First-principles data

r2SCAN on HSE06 geometries run on gallium nitride (GaN), Mg_Ga-Be_Ga complex, charge -1, spin 1/2, about C1 symmetry, nucleus: Ga with 4 N at 1.94 to 1.96 Å, 3.44 Å from the atom with the most spin (remark: the isotropic part lacks core polarization; in a test radical the isotropic part was over 25% off the all-electron value) finished: Fermi contact term for ⁶⁹Ga = -23.4 MHz, b(⁶⁹Ga) (axial hf term, A∥ = a + 2b) = 0.56 MHz